DFT results

1. In₂Ga₂P₃As in Pm, No. 6: DFT-HSE06 computed largest energy gap near the Fermi level 1.263 eV, computed E_LUMO − E_HOMO 1.263 eV